compound  system  method  remark  stretching force constant between manganese and each of its 3 nearest nitrogen atoms [eV/Å²]  Mn–N stretching force constant for the 4th nearest N atom [eV/Å²]
α-gallium nitride  Mn-on-Ga substitution (Mn_{Ga}), charge-neutral, N↑ − N↓ = 4  PBEsol  from a small supercell, whose images affect the defect strongly; sensitive to a small gap between the defect's levels  6.4  5.1